Simulation summary

- graphite(0001), one impact of a neutral 56 eV Ar atom, incident along the normal, aimed at a point 0.1 Å from the highest C atom, on a line that passes 0.10 Å from C at the top and 1.36 Å from C at the top, slab at 0 K, depths below the host's highest atom, negative above it: r2SCAN molecular dynamics (remark: the total energy wasn't well conserved; one trajectory, not a mean) kinetic energy of the projectile at t = 0.8 fs 56.03 eV, kinetic energy of the projectile at t = 4.7 fs 55.79 eV, kinetic energy of the projectile at t = 8.7 fs 53.64 eV, kinetic energy of the projectile at t = 12.9 fs 43.96 eV, kinetic energy of the projectile at t = 16.7 fs 24.30 eV, kinetic energy of the projectile at t = 18.7 fs 13.70 eV
- a-SiO₂ surface at a free OH coverage of 1.4 per nm², one impact of a neutral 5 eV H atom, incident along the normal, aimed at a point 0.1 Å from the highest Si atom, on a line that passes 1.28 Å from O at the top and 1.96 Å from H 0.1 Å above the top, slab at 0 K, depths below the host's highest atom, negative above it: r2SCAN molecular dynamics (remark: one trajectory, not a mean; a learned potential made the glass) kinetic energy of the projectile at t = 0.3 fs 5.02 eV, kinetic energy of the projectile at t = 2.3 fs 4.98 eV, kinetic energy of the projectile at t = 4.4 fs 4.72 eV, kinetic energy of the projectile at t = 6.6 fs 3.75 eV, kinetic energy of the projectile at t = 9.4 fs 0.42 eV, kinetic energy of the projectile at t = 10.3 fs 1.42 eV
- pristine Pt(111), one impact of a neutral 14.3 eV Xe atom, incident at 45° from the normal, on a line that passes 1.63 Å from Pt at the top and 1.95 Å from Pt at the top, slab at 0 K, depths below the host's highest atom, negative above it: r2SCAN molecular dynamics (remark: one trajectory, not a mean) kinetic energy of the projectile at t = 89.2 fs 9.54 eV, kinetic energy of the projectile at t = 96.3 fs 8.12 eV, kinetic energy of the projectile at t = 128.4 fs 5.69 eV, kinetic energy of the projectile at t = 171.5 fs 6.59 eV, kinetic energy of the projectile at t = 213.3 fs 6.57 eV, kinetic energy of the projectile at t = 255.2 fs 6.50 eV
- fluorinated monoclinic HfO₂(-111) at a coverage of 18.3 F nm⁻², one impact of a neutral 15 eV Ar atom, incident along the normal, aimed at a point 0.1 Å from the highest Hf atom, on a line that passes 0.54 Å from F 1.8 Å above the top and 0.10 Å from Hf at the top, slab at 0 K, at the moment of the greatest force on the projectile: r2SCAN molecular dynamics (remark: the total energy wasn't well conserved; one trajectory, not a mean) E_kin of the projectile 7.54 eV
- single layer of MoS₂, one impact of a neutral 25 eV He atom, incident along the normal, aimed at a point 0.1 Å from the highest Mo atom, on a line that passes 1.77 Å from S at the top and 1.80 Å from S at the top, slab at 0 K, depths below the host's highest atom, negative above it: r2SCAN molecular dynamics (remark: one trajectory, not a mean) kinetic energy of the projectile at t = 0.4 fs 24.95 eV, kinetic energy of the projectile at t = 2.3 fs 24.66 eV, kinetic energy of the projectile at t = 4.2 fs 23.45 eV, kinetic energy of the projectile at t = 6.1 fs 20.12 eV, kinetic energy of the projectile at t = 8.3 fs 15.27 eV, kinetic energy of the projectile at t = 10.2 fs 0.36 eV
- pristine W(110), one impact of a neutral 15 eV Ar atom, incident along the normal, on a line that passes 0.87 Å from W at the top and 0.84 Å from W 2.1 Å below the top, slab at 0 K, depths below the host's highest atom, negative above it: r2SCAN molecular dynamics (remark: one trajectory, not a mean) kinetic energy of the projectile at t = 47.9 fs 5.86 eV, kinetic energy of the projectile at t = 59.5 fs 7.45 eV, kinetic energy of the projectile at t = 80 fs 9.01 eV, kinetic energy of the projectile at t = 89.8 fs 9.24 eV, kinetic energy of the projectile at t = 99.5 fs 9.33 eV, kinetic energy of the projectile at t = 118.8 fs 9.34 eV
- clean (100) surface of silicon with buckled dimers in a p(2×2) arrangement, one impact of a neutral 50 eV Ar atom, incident at 75° from the normal, on a line that passes 0.90 Å from Si at the top and 1.96 Å from Si 0.7 Å below the top, slab at 0 K, depths below the host's highest atom, negative above it: r2SCAN molecular dynamics (remark: one trajectory, not a mean) kinetic energy of the projectile at t = 0.8 fs 50.00 eV, kinetic energy of the projectile at t = 5 fs 49.94 eV, kinetic energy of the projectile at t = 9.2 fs 49.77 eV, kinetic energy of the projectile at t = 13.4 fs 49.54 eV, kinetic energy of the projectile at t = 17.6 fs 49.43 eV, kinetic energy of the projectile at t = 21.8 fs 49.56 eV
- pristine Ru(0001), one impact of a neutral 25 eV F atom, incident along the normal, aimed at a point 0.1 Å from the highest Ru atom, on a line that passes 0.10 Å from Ru at the top and 1.48 Å from Ru 2.0 Å below the top, slab at 0 K, depths below the host's highest atom, negative above it: r2SCAN molecular dynamics (remark: one trajectory, not a mean) kinetic energy of the projectile at t = 0.5 fs 27.01 eV, kinetic energy of the projectile at t = 4.3 fs 28.39 eV, kinetic energy of the projectile at t = 8 fs 28.12 eV, kinetic energy of the projectile at t = 12.4 fs 1.35 eV, kinetic energy of the projectile at t = 14.6 fs 6.24 eV, kinetic energy of the projectile at t = 20.1 fs 14.60 eV
- Si₃N₄ (amorphous, rearranged, with NH₂ and NH), one impact of a neutral 25 eV Ar atom, incident along the normal, aimed at a point 0.1 Å from the highest Si atom, on a line that passes 0.60 Å from H 0.7 Å above the top and 0.66 Å from N at the top, slab at 0 K, depths below the host's highest atom, negative above it: r2SCAN molecular dynamics (remark: the total energy wasn't well conserved; one trajectory, not a mean; a learned potential made the glass) kinetic energy of the projectile at t = 36.8 fs 6.47 eV, kinetic energy of the projectile at t = 50.7 fs 2.40 eV, kinetic energy of the projectile at t = 80.8 fs 0.79 eV, kinetic energy of the projectile at t = 108.7 fs 1.09 eV, kinetic energy of the projectile at t = 153.9 fs 1.73 eV, kinetic energy of the projectile at t = 174.7 fs 1.74 eV
- pristine Cu(111), one impact of a neutral 25 eV H atom, incident along the normal, aimed at a point 0.1 Å from the highest Cu atom, on a line that passes 0.10 Å from Cu at the top and 1.36 Å from Cu 2.1 Å below the top, slab at 0 K, depths below the host's highest atom, negative above it: r2SCAN molecular dynamics (remark: the pseudopotentials make the closest collision's repulsion too high; one trajectory, not a mean; leaves out the loss to the electrons, which may be larger) kinetic energy of the projectile at t = 5.3 fs 25.51 eV, kinetic energy of the projectile at t = 6.2 fs 24.45 eV